Compound  Symmetry  Method  Result
C6H8AuN3  C2/m  r²SCAN+rVV10  minimum carbon–hydrogen bond distance d$_{min}$ 1.08 Å; minimum carbon–nitrogen bond distance d$_{min}$ 1.16 Å; minimum gold–carbon bond distance d$_{min}$ 1.98 Å
YbB$_2$O$_4$Cl  P-1, triclinic  r2SCAN meta-GGA  minimum boron–oxygen bond distance d$_{min}$ 1.33 Å; minimum ytterbium–oxygen bond distance d$_{min}$ 2.21 Å; minimum ytterbium–chlorine bond distance d$_{min}$ 2.68 Å
K$_4$NaNi$_3$F$_{12}$  Im-3m, cubic  r²SCAN+U  minimum nickel–fluorine bond distance d$_{min}$ 1.87 Å; minimum sodium–fluorine bond distance d$_{min}$ 2.17 Å; minimum potassium–fluorine bond distance d$_{min}$ 2.86 Å
Rb2TmBiS4  P2/m  r²SCAN+rVV10  minimum thulium–sulfur bond distance d$_{min}$ 2.73 Å; minimum bismuth–sulfur bond distance d$_{min}$ 2.83 Å; minimum rubidium–sulfur bond distance d$_{min}$ 3.25 Å